Simulation summary

Within r2SCAN meta-GGA, trigonal Ra₂SiO₄ (P3̄m1) (remark: the crystal is unstable) is found to have an energy released on reaction with ice of 0.23 eV per molecule.